DFT results

We ran hybrid DFT (HSE06) on BeCdZn4S2TeSe3 (P1, no. 1) (remark: doubtful: it includes the strain energy of another functional's geometry) and found that its formation energy referenced to the C2 phases of Be2Zn4S2TeSe3 and Cd2Zn4S2TeSe3 is -8.542 meV/atom.